Calculated properties

- MgBeZn2Te4 (space group Pm): HSE06 mixing enthalpy with respect to Pmn21 BeZnTe2 and Pmn21 MgZnTe2 16.92 meV/atom